r2SCAN+rVV10 gives cubic SrN<sub>2</sub>O<sub>6</sub> (100) covered by tetragonal Sn (100) (remark: this method failed a lab check: work of separation) a work of separation of 0.223 J/m².